Calculated properties

exchange reaction TiH3Br(g) + AlH3(g) → TiH4(g) + AlH2Br(g)
functional: ωB97X-D3(BJ)
Ti–Br interatomic distance for the bond that reacts in the first reactant: 2.31 angstrom
first-reactant Mayer bond order for the Ti–Br bond that undergoes reaction: 1.13
Hirshfeld partial charge on the Ti atom of the first reactant: 0.49 e
Al–H interatomic distance for the bond undergoing reaction in the second reactant: 1.59 angstrom
Al-H Mayer BO (reacting bond, reactant 2): 0.95
Hirshfeld charge at the Al center of the second reactant: 0.49 e

the gas-phase abstraction TiBr4 + GeH3 → TiBr3 + GeH3Br
functional: ωB97X-D3(BJ)
Ti–Br interatomic distance for the bond that reacts in the first reactant: 2.30 angstrom
first-reactant Mayer bond order for the Ti–Br bond that undergoes reaction: 1.24
Hirshfeld partial charge on the Ti atom of the first reactant: 0.30 e